Calculated properties

Q: What does RPBE//r²SCAN+rVV10 give for the reaction PH3(g) → PH2* + H* (dissociative adsorption; PH2 goes to the Si atom and H to the Sb atom) at the two atoms of one dimer (bare Si and bare Sb) on 2×1-reconstructed clean Si(001) (2.36 nm² slab cell) (remark: not checked against measurements; the adsorbed state is at another site)?
A: The E_ads before reaction (negative = bound) is -0.63 eV.

Task: estimate the ωB97M-V//r²SCAN+rVV10 with a CCSD(T) cluster correction result for the reaction N-H* + SiH4 → N-SiH3* + H2 (first ligand exchange) on β-Si3N4(0001) surface with 6.0 NH2/nm² and 6.0 NH/nm² (1.50 nm² slab cell) (remark: not checked against measurements).
Answer: E_ads before reaction (negative = bound) -0.26 eV, net reaction energy including product desorption, from separated reactants to separated products -0.60 eV, reaction energy from separated reactants to adsorbed products, before desorption -0.67 eV and ΔE_des of the gaseous product 0.07 eV

Q: What does rev-vdW-DF2//r²SCAN+rVV10 give for the etch step (*Si)3SiCl + HF(g) → (*Si)3SiF + HCl(g) (HF replacing Cl) on Cl/Si(111) at a coverage of one Cl on every top-layer Si atom (periodic slab with a lateral area of 1.15 nm²) (remark: not checked against measurements)?
A: The adsorption energy E_ads before reaction (negative = exothermic) is -0.14 eV, the reaction energy ΔEr (free reactants → free products) is -0.11 eV, the reaction energy from separated reactants to adsorbed products is -0.31 eV and the E_des of the gaseous product is 0.20 eV.

Q: What does RPBE//r²SCAN+rVV10 give for the ligand transfer Cl* + BBr3 → Br* + BClBr2, which hands Br to a top Hf atom (originally bonded to 4 O and 3 Cl) on chlorinated (-111)-oriented slab of monoclinic HfO2 with 9.2 × 10¹⁴ chlorine atoms per cm² (lateral cell area of 1.31 nm²) (remark: not checked against measurements; includes the strain of a crowded layer)?
A: The E_ads before reaction (negative = bound) is 0.23 eV.

Task: estimate the HSE06-D3(BJ)//r²SCAN+rVV10 result for the etch step (*Si)GeF3 + HF(g) → *SiH + GeF4(g) (HF breaking the last Ge-Si back bond; once the site has reacted with 2 F2) on 2×1-reconstructed Si0.5Ge0.5(100) surface, one F per dimer atom (initial bond lengths at one Ge site: Ge–F 1.70, 1.74, 1.75 Å, Ge–Si 2.38 Å, cell area 1.22 nm²) (remark: not checked against measurements; one random arrangement of the alloy).
Answer: E_ads before reaction (negative = bound) -0.25 eV, reaction energy ΔE = E(separated products) − E(separated reactants) 0.02 eV, reaction energy from the separated reactants to the adsorbed products, before desorption -0.40 eV and energy change on desorption of the gaseous product 0.43 eV

Q: What does rev-vdW-DF2//r²SCAN+rVV10 give for the reaction O-SiMe2(NMe2)* + iPrOH → O-SiMe2(OiPr)* + HNMe2 (co-reactant's ligand exchange; following O-H* + SiMe2(NMe2)2 → O-SiMe2(NMe2)* + HNMe2; the grafted Si is bonded to one O of the surface) on hydroxylated α-cristobalite SiO2(101) with 4.9 single silanols per nm² (1.63 nm² slab cell) (remark: not checked against measurements)?
A: The E_ads before reaction (negative = bound) is -0.87 eV, the net reaction energy including product desorption, from separated reactants to separated products is -0.36 eV, the reaction energy at the most stable site found, from separated reactants to separated products is -0.39 eV, the reaction energy from separated reactants to adsorbed products, before desorption is -0.71 eV and the ΔE_des of the gaseous product is 0.34 eV.

Task: estimate the RPBE//r²SCAN+rVV10 result for the reaction PH3(g) → PH2* + H* (dissociative adsorption; PH2 goes to the Ge rest atom and H to the Ge adatom) at an adatom and the nearest rest atom (bare Ge and bare Ge) on clean adatom-covered Ge(111)-(2×2) surface (1.66 nm² slab cell) (remark: not checked against measurements).
Answer: E_ads before reaction (negative = bound) 0.33 eV and reaction energy ΔE, separated reactants → product -0.27 eV

Task: estimate the RPBE//r²SCAN+rVV10 result for the reaction H2(g) + Cl* → H* + HCl(g) (exchange with a surface group; the two bonds swap partners) at a surface C atom on 4H-polytype SiC(000-1) otherwise covered by H (next to an H-covered C atom, in-plane cell area 0.98 nm²) (remark: not checked against measurements).
Answer: E_ads before reaction (negative = bound) 0.01 eV, net reaction energy including product desorption, from separated reactants to separated products -0.95 eV, reaction energy from separated reactants to adsorbed products, before desorption -0.89 eV and ΔE_des of the gaseous product -0.05 eV

Task: estimate the RPBE//r²SCAN+rVV10 result for the reaction O-Ti(NMe2)3* + H2O → O-Ti(NMe2)2(OH)* + HNMe2 (co-reactant's ligand exchange; following O-H* + Ti(NMe2)4 → O-Ti(NMe2)3* + HNMe2; the grafted Ti is bonded to two O of the surface) on amorphous InGaZnO4 with 6.9 OH per nm² (1.16 nm² cell) (remark: not checked against measurements; one patch of a glass that a learned potential made).
Answer: E_ads before reaction (negative = bound) -0.36 eV, net reaction energy including product desorption, from separated reactants to separated products -0.55 eV, reaction energy at the most stable site found, from separated reactants to separated products -0.84 eV, reaction energy from separated reactants to adsorbed products, before desorption 0.17 eV and ΔE_des of the gaseous product -0.71 eV

Q: What does ωB97M-V//r²SCAN+rVV10 give for the reaction AsH3(g) → AsH2* + H* (dissociative adsorption; AsH2 goes to the Al atom and H to the As atom) at two bonded surface atoms (bare Al and bare As) on AlAs(110) clean surface (1.36 nm² slab cell) (remark: not checked against measurements)?
A: The E_ads before reaction (negative = bound) is -0.83 eV, the reaction energy ΔE, separated reactants → product is -0.27 eV and the reaction energy ΔE, separated reactants → product, at the most favorable site found is -0.84 eV.

Task: estimate the HSE06-D3(BJ)//r²SCAN+rVV10 result for the reaction O-GaMe2* + H2O → O-GaMe(OH)* + CH4 (co-reactant's ligand exchange; following O-H* + GaMe3 → O-GaMe2* + CH4; the grafted Ga is bonded to one O and one OH of the surface) on hydroxylated β-Ga2O3(010), with 5.8 terminal OH and 5.8 bridging OH per nm² (1.37 nm² cell) (remark: not checked against measurements).
Answer: E_ads before reaction (negative = bound) -0.77 eV, net reaction energy including product desorption, from separated reactants to separated products -0.92 eV, reaction energy at the most stable site found, from separated reactants to separated products -1.60 eV, reaction energy from separated reactants to adsorbed products, before desorption -1.06 eV and ΔE_des of the gaseous product 0.14 eV

Task: estimate the rev-vdW-DF2//r²SCAN+rVV10 result for the ligand transfer F* + SiCl4 → Cl* + SiFCl3, which hands Cl to a top Al atom (originally bonded to 3 O and 3 F) on α-Al2O3(0001) slab with a fluorinated surface holding 15.3 F per nm² (lateral cell area of 1.37 nm²) (remark: not checked against measurements).
Answer: E_ads before reaction (negative = bound) -0.27 eV and ΔE (separated reactants → separated products, most stable surface structure found) 0.62 eV

Q: What does ωB97M-V//r²SCAN+rVV10 give for the ligand transfer F* + AlCl(CH3)2 → Cl* + AlF(CH3)2, which hands Cl to a top Ga atom (originally bonded to 6 F) on sixfold-coordinated site on GaF3(01-12) (lateral cell area of 2.01 nm²) (remark: not checked against measurements)?
A: The E_ads before reaction (negative = bound) is -2.47 eV, the reaction energy ΔE = E(separated products) − E(separated reactants) is -0.48 eV, the reaction energy from the separated reactants to the adsorbed products, before desorption is -3.04 eV and the energy change on desorption of the gaseous product is 2.57 eV.

Task: estimate the r²SCAN+rVV10 result for the etch step *ZrF5 + HCl(g) → *ZrF5-Cl + H (on 1 O) (HCl splitting its H-Cl bond) on fluorinated monoclinic ZrO2(-111), with 18.0 F per nm² (periodic slab with a lateral area of 1.33 nm²) (remark: not checked against measurements; the surface is metastable, as it has a lower form).
Answer: adsorption energy E_ads before reaction (negative = exothermic) -0.38 eV

Q: What does rev-vdW-DF2//r²SCAN+rVV10 give for the reaction O-H* + InMe3 → O-InMe2* + CH4 (first ligand exchange) on hydroxylated cubic bixbyite In2O3(111) with 3.4 bridging OH groups per nm² (1.78 nm² slab cell) (remark: not checked against measurements)?
A: The E_ads before reaction (negative = bound) is -1.18 eV, the net reaction energy including product desorption, from separated reactants to separated products is -1.20 eV, the reaction energy at the most stable site found, from separated reactants to separated products is -1.93 eV, the reaction energy from separated reactants to adsorbed products, before desorption is -1.41 eV and the ΔE_des of the gaseous product is 0.22 eV.

Q: What does HSE06-D3(BJ)//r²SCAN+rVV10 give for the reaction Si2H6(g) → SiH3* + SiH3* (dissociative adsorption) at the two atoms of one dimer (bare Si and bare Si) on H-terminated Si(001)-(2×1) apart from the reaction site, with one subsurface P atom directly below the reaction site (2.36 nm² slab cell) (remark: not checked against measurements)?
A: The E_ads before reaction (negative = bound) is -0.64 eV.